Compound	Symmetry	Case	Method	Work function [eV]
hexagonal intermetallic Sc3Sn(0001)	No. 194	-	r²SCAN	3.70
Sc2Ni3Si4	Cmce	(110) surface, no spin	r²SCAN	4.30
cubic intermetallic ThAu2In(1 1 0)	No. 225	-	r²SCAN	3.97
monoclinic hafnium nickel arsenide Hf2NiAs(1 0 0)	No. 11	spin-restricted	r²SCAN	4.23
tetragonal rhodium germanide Rh3Ge(1 0 1)	No. 140	-	r²SCAN	4.82
orthorhombic titanium beryllium silicide Ti3Be2Si3(1 3 0)	No. 63	-	r²SCAN	4.36
trigonal hafnium titanium carbide Hf2TiC3(10-12)	No. 164	-	r²SCAN	4.26
cubic cobalt cadmium nitride Co3CdN(1 1 0)	No. 221	-	r²SCAN	4.47
cubic intermetallic CaAuBi(1 1 0)	No. 216	-	r²SCAN	3.41
LaCo4B	P6/mmm	(11-22) surface	r²SCAN	3.36
trigonal titanium tungsten phosphide TiWP2(10-11)	No. 164	-	r²SCAN	3.31
tetragonal intermetallic TiFePt2(1 0 1)	No. 123	-	r²SCAN	4.58
ZrNbP	Pnma	(112) surface	r²SCAN	3.80
tetragonal intermetallic Fe3Pt2(1 0 3)	No. 139	-	r²SCAN	4.56
orthorhombic intermetallic ZrVMo(2 1 1)	No. 74	-	r²SCAN	3.78
orthorhombic intermetallic YNiSn3(4 1 1)	No. 57	spin-restricted	r²SCAN	4.10